Calculated properties

At the RPBE level, the (010) surface of AlGe [Pbca] (slab: large) shows a RPBE-calculated chlorine adsorption energy ΔE_Cl* of -0.96 eV, a RPBE-calculated adsorption energy E_ads for OH of -0.54 eV and a RPBE adsorption energy of Cl relative to that of OH of -0.428 eV.
According to RPBE, LaPt4Zn6 [P-6m2] (remark: −2.17 eV on another face) has a RPBE-calculated chlorine adsorption energy ΔE_Cl* of -1.49 eV.
At the RPBE level, the (11-22) surface of YMg3Ga2 [P-62m] (slab: large) shows a RPBE-calculated chlorine adsorption energy ΔE_Cl* of -2.643 eV.
At the RPBE level, the (111) surface of CoOsAl2 [P4/mmm] shows a RPBE-calculated chlorine adsorption energy ΔE_Cl* of -1.014 eV.
At the RPBE level, the (131) surface of Ti6C5 [C2/m] shows a RPBE-calculated chlorine adsorption energy ΔE_Cl* of -2.234 eV.
At the RPBE level, ThSi [Pnma] (remark: −1.88 eV on another face) shows a RPBE-calculated chlorine adsorption energy ΔE_Cl* of -2.44 eV.
According to RPBE, the (10-11) surface of LaAl2Si2 [P-3m1] has a RPBE-calculated chlorine adsorption energy ΔE_Cl* of -1.716 eV.
According to RPBE, the (001) surface of LaMg6Ge2 [C2/m] has a RPBE-calculated chlorine adsorption energy ΔE_Cl* of -2.078 eV.